Simulation summary

With r2SCAN+rVV10, we obtain for one Cl2 molecule on free-standing monolayer h-BN with a ten-atom hole (two fused rings) whose 8 rim atoms each carry one H (the relaxed defect's two sides differ, and one is called the upper, in its well within the opening) (remark: the molecule can also react with the sheet) a height of its centre of mass above the sheet's mid-plane of -0.21 Å, a radial distance of the mass center from the surface normal through the defect center of 0.19 Å, an acute angle between the molecule's axis and the sheet's normal of 23 degrees, a Bader charge of the molecule of 0.00 e, a closest Cl(molecule)···H(sheet) contact of 2.55 Å and a Cl-Cl bond length in the molecule of 1.976 Å.

With r2SCAN+rVV10, we obtain for one N2 molecule on free-standing monolayer 1H-MoS2 with one S vacancy in the upper face (chemisorbed) (remark: one such state, which may not be the lowest) a height of its centre of mass above the sheet's mid-plane of 1.90 Å, a radial distance of the mass center from the surface normal through the defect center of 0.00 Å, an acute angle between the molecule's axis and the sheet's normal of 0 degrees, a Bader charge of the molecule of -0.71 e, a closest N(molecule)···Mo(sheet) contact of 2.24 Å and a N-N bond length in the molecule of 1.198 Å.